Computed values

MnCuRb2Cl6 (space group C2/m, No. 12) by r²SCAN+U+rVV10 -> crystal density 3.28 g/cc, energy relative to the most stable decomposition products 14 meV per atom
TiCaO3 (space group R-3, No. 148) by r²SCAN -> crystal density 3.73 g/cc, energy relative to the most stable decomposition products 49 meV per atom, cohesive energy of the solid 6.46 eV/atom; vs lab value: TiCaO3 (Pnma): density = 3.98 g/cm³ (298 K)
GeMo2Si3N8 (space group P3m1) by r²SCAN -> crystal density 5.05 g/cc, energy relative to the most stable decomposition products 0 meV per atom, cohesive energy of the solid 5.72 eV/atom
MgBaNH (space group R-3m, No. 166) by r²SCAN -> crystal density 4.33 g/cc, cohesive energy of the solid 3.32 eV/atom
PtHg2K2Cl8 (space group C2/m, No. 12) by r²SCAN+rVV10 -> crystal density 4.73 g/cc, energy relative to the most stable decomposition products 12 meV per atom, cohesive energy of the solid 2.80 eV/atom
KAlS2O8 (space group P-3, No. 147) by r²SCAN+rVV10 -> crystal density 2.89 g/cc, energy relative to the most stable decomposition products -35 meV per atom, cohesive energy of the solid 4.91 eV/atom; vs lab value: KAlS2O8 (anhydrous alum, trigonal P321): density = 2.796 g/cm³
MoLiF4 (space group C222_1, No. 20) by r²SCAN+U -> crystal density 3.73 g/cc
TcVBr4Cl2 (space group C2, No. 5) by r²SCAN+U -> crystal density 3.97 g/cc, energy relative to the most stable decomposition products -5 meV per atom
Cu2LiNaF6 (space group Pc, No. 7) by r²SCAN -> crystal density 3.99 g/cc, cohesive energy of the solid 3.88 eV/atom
V2HfS4 (space group C2/m, No. 12), nonmagnetic calculation by r²SCAN -> crystal density 5.74 g/cc, cohesive energy of the solid 5.24 eV/atom, DOS(E_F) 0.466 per eV per atom
stannite ZnAg2GeS4 by r²SCAN -> crystal density 4.67 g/cc, energy relative to the most stable decomposition products 30 meV per atom, cohesive energy of the solid 3.32 eV/atom; vs lab value: ZnAg2GeS4 (tetragonal): density = 4.6799 g/cm³ (calculated from X-ray lattice parameters)
Zr3Si2 (space group P4/mbm, No. 127) by GGA-PBE -> crystal density 5.85 g/cc, energy relative to the most stable decomposition products -30 meV per atom, cohesive energy of the solid 6.44 eV/atom, DOS(E_F) 0.84 per eV per atom; vs lab value: density = 5.86 g/cm³ (D5_a tetragonal)
MgPbGe2O6 (space group C2/c, No. 15) by r²SCAN+rVV10 -> crystal density 6.22 g/cc, energy relative to the most stable decomposition products 4 meV per atom, cohesive energy of the solid 5.06 eV/atom
ScCrVO7 (space group R3) by PBE+U -> crystal density 2.20 g/cc
Cr8Tl4O25 (space group Cm, No. 8) by r²SCAN+U -> crystal density 4.63 g/cc, energy relative to the most stable decomposition products 36 meV per atom
RbXeF3 (space group P6_3/mmc, No. 194) by r²SCAN -> crystal density 3.51 g/cc, energy relative to the most stable decomposition products 181 meV per atom, cohesive energy of the solid 2.07 eV/atom